Calculated properties

PET-OMat-S (machine-learned potential) gives Li3AgBr3I (Cm) a B_0 of 19 GPa.

r2SCAN gives Hf2CS (R3m) an enthalpy of formation of -1.5 eV atom⁻¹.

r2SCAN predicts that TaCuGe (P4/nmm) has an enthalpy of formation of -0.2 eV atom⁻¹.

PBEsol predicts that Rh5Sn3 (Cmmm) has a V/N of 16 A^3/atom.